compound & space group & theory & remark & energy of mixing from Mg2GeO4 and Mg2SnO4 in the Fd-3m structure [meV/atom] \\
\hline
Mg$_4$SnGeO$_8$ & F$\bar{4}$3m, #216 & PBEsol+D3(BJ) & doubtful: it includes the strain energy of another functional's geometry & 13.17 \\